CuAu-ordered AlCuSe2 (-0.8% uniaxial strain parallel to [110]) was studied in LDA, where its lowest zone-center optical phonon frequency (negative if imaginary) equals 54.88 1/cm.
In2SnPb in I-4m2 (-1% uniaxial strain along [010]) was studied in r2SCAN, where its lowest zone-center optical phonon frequency (negative if imaginary) equals 44.75 1/cm.
quaternary Heusler SnNiCoMn (-1% (001) biaxial strain) was studied in r2SCAN, where its lowest zone-center optical phonon frequency (negative if imaginary) equals 191.2 1/cm.
Within HSE06, the vanadium ruthenium silicide V5RuSi2 in P-4m2, tetragonal is found to have a lowest zone-center optical phonon frequency (negative if imaginary) of 205.8 1/cm.
Within HSE06, WC-type TaN (+1.5% (10-10) biaxial strain) is found to have a lowest zone-center optical phonon frequency (negative if imaginary) of 507.5 1/cm.
the scandium indium tungsten nitride ScInW2N6 in Pm, monoclinic was studied in PBEsol, where its lowest zone-center optical phonon frequency (negative if imaginary) equals 49.18 1/cm.
Li2ZnSnSTe3 in Cm was studied in r2SCAN, where its lowest zone-center optical phonon frequency (negative if imaginary) equals 53.93 1/cm.
CdBeGeS3O in P1, triclinic (+1% (010) biaxial strain) was studied in PBEsol, where its lowest zone-center optical phonon frequency (negative if imaginary) equals 83.44 1/cm, its average high-frequency dielectric constant equals 5.909 and its static refractive index n(0) averaged over directions equals 2.431.